{"compound": "ScBiO4", "space_group": "Cmmm", "system": "+1% biaxial strain in the (010) plane", "method": "DFT-HSE06", "onset of strong absorption (10 per μm) [eV]": 3.454, "reflectance at 589 nm [%]": 14.70, "refractive index at 589 nm": 2.244}
{"compound": "Mo₆Nb₃TaW₂", "space_group": "Immm", "method": "DFT (LDA)", "density of states within about 0.4 eV of the Fermi level [states/eV per atom]": 0.532}
{"compound": "Co₄NiPd₃", "space_group": "Immm", "method": "SevenNet-l3i5 (machine-learned potential)", "formation energy [eV/atom]": 0.03}
{"compound": "Cd₃Hg₅O₈", "space_group": "P1", "system": "pressure: 6 GPa", "method": "r2SCAN+D3(BJ)", "volume [Å³/atom]": 13.8}
{"compound": "BiCl₆V", "space_group": "R3̄", "system": "-1% strain applied along the [0001] axis", "method": "DFT-HSE06", "largest spin moment on one atom [μB]": 1.878}
{"compound": "CuPd₉Sn₂", "space_group": "P4/mmm", "method": "DFT (LDA)", "density of states within about 0.4 eV of the Fermi level [states/eV per atom]": 0.822}
{"compound": "SeSr₂Te", "space_group": "P4/nmm", "method": "DFT-HSE06", "computed band gap [eV]": 2.53}
{"compound": "TiCo4Cu", "space_group": "F-43m", "method": "SevenNet-l3i5 (machine-learned potential)", "volume [Å³/atom]": 12.0}
{"compound": "MnNiGa4", "space_group": "P4/mmm", "method": "DFT (LDA)", "magnetic moment [μB/atom]": 0.37}
{"compound": "Mo2RhCo5", "space_group": "Amm2", "method": "PET-OMat-S (machine-learned potential)", "remark": "without LO-TO splitting", "highest zone-center phonon [cm-1]": 284}
{"compound": "Au₄Ti", "space_group": "I4/m", "system": "biaxial ε∥ = +1%, (001) plane", "method": "DFT-r2SCAN", "energy relative to the unstrained cell [meV/atom]": 0.862, "mean in-plane stress, positive in tension [GPa]": 0.855}
{"compound": "CaFeOsP₂", "space_group": "I4̄m2", "method": "r2SCAN+SOC", "density of states within about 0.2 eV of the Fermi level [states/eV per atom]": 0.386}
{"compound": "Fe₂GeRh₃", "space_group": "P3̄m1", "system": "lattice parameters set to Fe₂Co₃Ge values", "method": "DFT-PBEsol", "magnetic moment [μB/atom]": 1.19}
{"compound": "Ta₂Te₈VW", "space_group": "P3m1", "system": "biaxial ε∥ = +1.6%, (0001) plane", "method": "rev-vdW-DF2", "volume [Å³/atom]": 26.7}
{"compound": "BaPt3Cu2", "space_group": "P6/mmm", "system": "+2.4% uniaxial strain along [0001], other dimensions held", "method": "DFT-r2SCAN", "density of states within about 0.2 eV of the Fermi level [states/eV per atom]": 0.386, "energy relative to the unstrained cell [meV/atom]": 6.914, "uniaxial stress, positive in tension [GPa]": 5.285}
{"compound": "Cd₂SrTe₄Y", "space_group": "Imma", "system": "Imma chemical order, 62% hetero-pairs", "method": "r2SCAN-L", "remark": "doubtful: it includes the strain energy of another functional's geometry", "formation energy [eV/atom]": -1.02}
{"compound": "HfVSe2Te2", "space_group": "P-3m1", "method": "PBEsol+SOC", "remark": "doubtful", "density of states within about 0.2 eV of the Fermi level [states/eV per atom]": 0.604}
{"compound": "PbSe₃SnZn", "space_group": "P3m1", "method": "DFT-r2SCAN", "remark": "doubtful: it relaxed to a cell whose proportions differ from the given one's by over 8%", "electron effective mass [m_e]": 0.30}
{"compound": "ThSe2", "space_group": "P4/nmm", "method": "DFT-HSE06", "remark": "doubtful: it includes the strain energy of another functional's geometry", "formation energy [eV/atom]": -1.86}
{"compound": "Hf₂S₃Te", "space_group": "C2/m", "system": "+2% [010] uniaxial strain, lateral dimensions fixed", "method": "r2SCAN+D3(BJ)", "energy relative to the unstrained cell [meV/atom]": 3.618, "uniaxial stress, positive in tension [GPa]": 2.486}
{"compound": "Au₆In₅", "space_group": "C2/m", "system": "-4.5% strain applied along the [100] axis", "method": "TM", "remark": "doubtful: it relaxed to a cell whose proportions differ from the given one's by over 8%", "density of states within about 0.4 eV of the Fermi level [states/eV per atom]": 0.312, "energy relative to the unstrained cell [meV/atom]": 9.780, "uniaxial stress, positive in tension [GPa]": -3.358}
{"compound": "As₃GaIn₂", "space_group": "C2/m", "system": "biaxial ε∥ = -2%, (001) plane", "method": "DFT-HSE06", "density of states within about 0.4 eV of the Fermi level [states/eV per atom]": 0.255}
{"compound": "Mg5B3O9F", "space_group": "Cm", "method": "SevenNet-l3i5+D3(BJ) (machine-learned potential)", "lowest optical phonon at the zone centre (negative if imaginary) [cm⁻¹]": -64.64}
{"compound": "BaCa3Rh6Cu2", "space_group": "R3m", "system": "-3.6% uniaxial strain along [0001], other dimensions held", "method": "DFT-r2SCAN", "mean distance to the nearest neighbour [Å]": 2.697, "shortest distance from Rh to its first shell of neighbours [Å]": 2.539, "longest distance from Rh to its first shell of neighbours [Å]": 3.138}